rhombohedral lithium niobate (R3c, #161), (0001) in-plane biaxial strain of +3% | LDA | (0001) out-of-plane strain -1.760 %
VSSe (P3m1), +1% biaxial strain in the (0001) plane | PBE+D3(BJ) | (0001) out-of-plane strain -0.703 %
Hf₂CSi (R3̄m, #166), (0001) in-plane biaxial strain of +1% | PBE | (0001) out-of-plane strain -0.943 %
ScSbSe₂Te (R3m, #160), (0001) in-plane biaxial strain of +0.8% | PBE+D3(BJ) | (0001) out-of-plane strain -0.536 %
lanthanum yttrium oxide (LaYO₃) (P3̄m1, #164), (0001) in-plane biaxial strain of -1.5% | PBEsol | (0001) out-of-plane strain 1.796 %
PbIrPAs (P3m1, #156), (0001) in-plane biaxial strain of +2% | r2SCAN | (0001) out-of-plane strain -1.402 %
Ga3AlPAs3 (R3m), +2% biaxial strain in the (0001) plane | PBEsol | (0001) out-of-plane strain -0.921 %
SnTiS₂Se₂ (P3m1, #156), (0001) in-plane biaxial strain of -1% | rVV10 | (0001) out-of-plane strain 0.806 %
Ga₆N₃P₂As (P3m1, #156), (0001) in-plane biaxial strain of -2.4% | r2SCAN | (0001) out-of-plane strain 1.114 %
ordered ZnSn₀.₅Ge₀.₅O₃ (R3, #146), (0001) in-plane biaxial strain of +0.75% | PBE | (0001) out-of-plane strain -0.616 %
InBP₂ (R3m, #160), (0001) in-plane biaxial strain of +2.4% | PBEsol | (0001) out-of-plane strain -1.071 %
TaNbC (P3m1), +1.5% biaxial strain in the (0001) plane | PBEsol | (0001) out-of-plane strain -0.822 %
SnMoSe₄ (P6̄m2, #187), (0001) in-plane biaxial strain of -2% | rev-vdW-DF2 | (0001) out-of-plane strain 2.071 %
Ge2Ga2Te5 (P-3m1), +2.4% biaxial strain in the (0001) plane | r2SCAN+rVV10 | (0001) out-of-plane strain -2.116 %
Ca₆MgTl (R3̄m, #166), (0001) in-plane biaxial strain of -3% | r2SCAN | (0001) out-of-plane strain 1.056 %
TiPb₂S₆ (P3̄m1, #164), (0001) in-plane biaxial strain of +1.5% | PBE+D3(BJ) | (0001) out-of-plane strain -1.765 %
Mo₃Ru₃Co (R3m, #160), (0001) in-plane biaxial strain of +1.5% | PBEsol | (0001) out-of-plane strain -0.965 %
4H-ZnS (P63mc), -1.5% biaxial strain in the (0001) plane | PBE | (0001) out-of-plane strain 0.877 %
NbWSe₃Te (P3m1, #156), (0001) in-plane biaxial strain of -1% | rev-vdW-DF2 | (0001) out-of-plane strain 0.417 %
CaCuP (P6₃/mmc, #194), (0001) in-plane biaxial strain of +0.75% | r2SCAN | (0001) out-of-plane strain -0.546 %
NbReS2Se2 (P-6m2), +1.5% biaxial strain in the (0001) plane | r2SCAN+D3(BJ) | (0001) out-of-plane strain -0.241 %
ordered W₀.₅Mo₀.₅STe (P6̄m2, #187), (0001) in-plane biaxial strain of +4.5% | PBE+D3(BJ) | (0001) out-of-plane strain -1.878 %
ordered MgTe₀.₂₅Se₀.₇₅ (R3m, #160), (0001) in-plane biaxial strain of -1% | PBE | (0001) out-of-plane strain 0.759 %
InAlO₃ (R3c, #161), (0001) in-plane biaxial strain of +1% | PBE | (0001) out-of-plane strain -0.665 %